Simulation summary

With PBEsol, we obtain for GeO5W in Pm (on the lattice of SnWO5) an avg. NN distance r_NN of 1.841 Å and an average distance from the Ge site to its 5 nearest neighbors of 1.999 Å. With PBEsol, we obtain for elpasolite AlF6K2Na (+2% biaxial strain in the (111) plane, other dimensions held) an avg. NN distance r_NN of 2.084 Å, a shortest Na–X distance (X in the first shell) of 2.287 Å and a longest Na–X distance (X = first-shell neighbor) of 2.287 Å.